{"formula": "PbHg4S5 (lead mercury sulfide)", "sg": "Imm2", "xc": "MACE-MPA-0 (machine-learned potential)", "B0 [GPa]": 40}